Simulation summary

| crystal | space group | system | theory | remark | result |
|---|---|---|---|---|---|
| SrRuSi3 | I4mm | (100)-oriented surface, 4.2 Å slab | r2SCAN meta-GGA | - | average nearest-neighbor distance 2.531 Å; extent of the slab's atomic coordinates along the surface normal 2.597 Å; minimum nearest-neighbour distance 2.337 Å |
| YbNiSb | F-43m | neutral Sb-on-Ni antisite, 24-atom cell | DFT (PBEsol) | doubtful | density of states N(E) averaged over approximately EF ± 0.4 eV 4.541 states/eV per atom; total magnetic moment per cell 1.886 Bohr magnetons |
| Y4N2STe2 | C2/m | (110) surface, 11.1 Å film | HSEsol+SOC | - | theoretical minimum direct band gap 2.305 eV |
| Ga8Te3SeS4 | P1 | - | PBEsol+D3(BJ) | - | theoretical maximum gap around the Fermi energy 0.484 eV; theoretical electronic gap between occupied and empty levels 0.484 eV |